Crystal & Case & Theory & Remark & Segregation energy from the same sort of site in bulk TiSi$_2$ (negative if bound) at the most stable site [eV] \\
\hline
Ta in place of Ti at the (131) twin boundary in C54-phase TiSi$_2$ & solute density 1.37 per nm², axis labels chosen so that a < b < c & r²SCAN & not checked against measurements; the solute's site lies off the boundary plane & 0.07 \\